Simulation summary

With rMS-RPBEl, we obtain for a neutral V_Sc center in rhombohedral IrNi3Sc2 [R-3m, #166] (24-atom supercell, elemental reference states) (remark: doubtful: it includes the strain energy of another functional's geometry) a formation energy of 2.60 eV.
With r²SCAN, we obtain for monoclinic FeSc4Te [C2/c, #15] a shortest interatomic distance d_min of 2.555 Å.
Calculations on Ge substituting for Al in H6AlO4I [C2/c] (1 in 4) with MACE-MPA-0+D3(BJ) (machine-learned potential) yield an energy of substitution of 4.91 eV.
Calculations on a Lu_Sn center in L12 Pd3Sn [Pm-3m, #221] (x_Lu = 12.5%) with r²SCAN yield a cell length a of 4.009 Å, an average bond length at the dopant site (12 nearest neighbors) of 2.853 Å and an atomic volume change ΔΩ/Ω_0 of 0.574 %.
With PBEsol, we obtain for orthorhombic HfO4Zn2 [Imma, #74] a calculated largest gap near E_F of 2.087 eV and a calculated energy gap between occupied and unoccupied states of 2.087 eV.
With HSE06, we obtain for the orthorhombic Cd3S3Se2Zn2(100) surface [Imm2, #44] (t_film = 8.1 Å) a calculated min. direct gap of 2.503 eV.
With HSE06, we obtain for a neutral Cl-on-Au antisite in a sheet of AgAuCl4 (36-atom cell) an EA of 5.38 eV.
Calculations on trigonal Ga2O9Sr3Ta [P-3m1, #164] with SCAN+rVV10 yield a density of states within about 0.4 eV of the Fermi energy of 0.438 states/eV per atom.
With PBEsol, we obtain for rhombohedral Ag3KS3SeZr [R3m, #160] (remark: doubtful: the cell and its end members may not have kept one structure) an alloy formation enthalpy from the P-43m parent compounds KAg3ZrSe4 and KAg3ZrS4 of -9.14 meV atom⁻¹.
With rMS-RPBEl, we obtain for orthorhombic Ca2GeS4 [Fddd, #70] (remark: doubtful: it includes the strain energy of another functional's geometry) an E_f of -1.33 eV atom⁻¹.
Calculations on the L12 Fe3Pt(311) surface [Pm-3m, #221] (t_film = 6.6 Å) with LDA yield a density of states within about 0.2 eV of the Fermi energy of 1.204 states/eV per atom, a spin polarization near the Fermi level of -67.97 % and a largest local spin magnetic moment μ_spin of 2.875 Bohr magnetons.
With r²SCAN, we obtain for Pb substituting for Cu in Cu2GeS3 [Imm2] (1 in 10) a density of states within about 0.4 eV of the Fermi energy of 0.171 states/eV per atom.
Calculations on a Zn_Au center (site 3 of 3) in orthorhombic AgAu4Ba2Sb3 [C222, #21] (1/12 substitution) with r²SCAN yield a cell length a of 6.845 Å, a length of lattice vector b of 6.886 Å, a unit-cell parameter c of 11.01 Å, an average bond length at the dopant site (5 nearest neighbors) of 2.678 Å and an atomic volume change ΔΩ/Ω_0 of -0.348 %.
With PBEsol+D3, we obtain for a neutral H interstitial in InGa3P2As2 [Pmm2] (32-atom cell, from the pure elements) (remark: doubtful: it includes the strain energy of another functional's geometry) a formation energy of 1.59 eV.
With PBEsol, we obtain for Al4N3P [P3m1] a mean atomic volume of 12.5 Å³/atom.
With revPBE0, we obtain for a Pt_Sc center in rhombohedral CuO2Sc (1/7 substitution) a net spin magnetic moment per cell of 1 Bohr magnetons and a largest local spin magnetic moment μ_spin of 0.607 Bohr magnetons.
With r²SCAN, we obtain for a Si_As center (next to 4 In) in orthorhombic As2Ga2In5P5 [Imm2, #44] (1/4 substitution) a cell length a of 4.080 Å, a length of lattice vector b of 4.089 Å, a unit-cell parameter c of 41.58 Å, an average bond length at the dopant site (4 nearest neighbors) of 2.577 Å and an atomic volume change ΔΩ/Ω_0 of -0.262 %.
With PBEsol, we obtain for the trigonal AsBr6CdTl(11-20) surface [P312, #149] (t_film = 6.9 Å) a calculated min. direct gap of 2.848 eV.
Calculations on trigonal Al2CNNb4 [P-3m1, #164] with PET-OMat-S (machine-learned potential) yield an E_f of -0.61 eV atom⁻¹.
With PBEsol, we obtain for a neutral V_As center in trigonal As2CaLaPd2 [P-3m1, #164] (24-atom supercell, elemental reference states) a formation energy of 3.25 eV.
With r²SCAN, we obtain for PtSiS [Pca21] an aggregate shear-wave velocity V_S of 3.241 km/s and a Θ_D (elastic) of 422.5 K.
Calculations on the (100) surface of K5AuCl4 [C2/m] (12.9 Å film) with LDA (remark: doubtful: it includes the strain energy of another functional's geometry) yield a specific surface energy of 0.48 J m⁻².
With optB88-vdW, we obtain for As substituting for Te in Ag2SnSe2Te [Cm] (1 in 6) (remark: doubtful: it includes the strain energy of another functional's geometry) an energy of substitution of 0.54 eV.
Calculations on a W_Sn center in stannite Cu2HgSnTe4 (1/4 substitution) with r²SCAN (remark: doubtful: the moment doesn't fit the electron count, so bands are partly filled on this k-mesh) yield a net spin magnetic moment per cell of 1.778 Bohr magnetons and a largest local spin magnetic moment μ_spin of 1.304 Bohr magnetons.